Calculated properties

LaBi2FeO6 (R3), under an applied pressure of 20 GPa | WC | maximum site-projected spin moment 3.630 μB
Y4Cr3O12 (R-3) | PBE+U | maximum site-projected spin moment 2.100 μB